Calculated properties

Formula, Space group, Case, Functional, Lowest optical phonon at the zone centre (negative if imaginary) [cm⁻¹]
MoC, Cmcm, at 4 GPa, r2SCAN, 136.9